DFT results

With LDA, we obtain for CoTeI (space group No. 11) (remark: doubtful: the gap is so narrow that the bands may be inverted) an electron effective mass m* of 0.39 m_0.

With PBEsol, we obtain for Al2NP(110) (space group No. 26) (6.0 Å thin film) an electron affinity of 3.51 eV.

With BEEF-vdW, we obtain for the (100) surface of TaB (space group Cmcm) (6.5 Å film) (remark: doubtful: it includes the strain energy of another functional's geometry) an E_surf of 4.34 J m-2.

With PBEsol, we obtain for a Bi atom occupying a Pb lattice site (Bi_{Pb}) in pyrite-type lead(IV) oxide (1 out of 16) (remark: doubtful) a substitution energy of -0.99 eV.

Calculations on Cd4ZnSTe4(100) (space group No. 44) (6.7 Å thin film) with r2SCAN (remark: doubtful: the cells may differ in a second way, such as a distortion that only some of them made, so their differences needn't come from the stated change) yield an electron affinity of 3.72 eV.

With r2SCAN+rVV10, we obtain for a Si atom occupying an In lattice site (Si_{In}) (site 3 of 3) in In3GaAl4As8 (space group No. 8) (1 out of 6) (remark: doubtful: the moment doesn't fit the electron count, so bands are partly filled on this k-mesh) a M_tot per cell of 0.551 Bohr magnetons and a largest on-site spin moment of 0.097 Bohr magnetons.

With r2SCAN+D3(BJ), we obtain for a sheet of CuI (space group P-3m1) (2 layers) an electron effective mass m* of 0.33 m_0.

Calculations on Na2PtS2(010) (space group No. 71) (13.2 Å thin film) with mTASK yield an electron affinity of 3.48 eV.

Calculations on an Au atom occupying a Zn lattice site (Au_{Zn}) in La2Zn2In3 (space group No. 11) (1 out of 8) with r2SCAN+D4 (remark: doubtful: the average over energy may be far from the value at the Fermi level itself, and can even change the other way) yield a density of states within about 0.4 eV of the Fermi energy of 0.471 states/eV per atom.

Calculations on a neutral Sb vacancy (V_{Sb}) (site 5 of 6) in a sheet of Sb6S4Se2Te3 (supercell size: 30 atoms) with PBEsol (remark: doubtful) yield a WF of 4.58 eV.

With r2SCAN, we obtain for a Cd atom occupying a Mn lattice site (Cd_{Mn}) in CuMnTe2 (space group No. 115) (doped with 25% cadmium) a lattice parameter a of 4.295 Å, a unit cell dimension c of 6.116 Å, an average of the 4 shortest interatomic distances from the doping site of 2.797 Å and a relative change in volume per atom of 1.733 %.

Calculations on Co2AgAl3(110) (space group No. 123) (6.0 Å thin film) with r2SCAN yield a theoretical band gap E_g of 0.00 eV.

Calculations on a neutral Rh vacancy in SrMgRh2Ge2 (space group P4mm) (24-atom cell) with HSE06 yield a density of states within about 0.4 eV of the Fermi energy of 0.331 states/eV per atom.

With r2SCAN, we obtain for a Pt atom occupying a Ru lattice site (Pt_{Ru}) in BaLaRu2Ge2 (space group No. 99) (1 out of 8) a lattice parameter a of 4.321 Å, a unit cell dimension c of 7.975 Å, an average of the 4 shortest interatomic distances from the doping site of 2.564 Å and a relative change in volume per atom of -0.155 %.

Calculations on CsRbBi2O5 (space group No. 1) with PBEsol yield an electron effective mass m* of 1.44 m_0.

With LDA, we obtain for Pd25Ge9 (space group P-3) (remark: doubtful: it includes the strain energy of another functional's geometry) an enthalpy of formation of -0.44 eV/atom.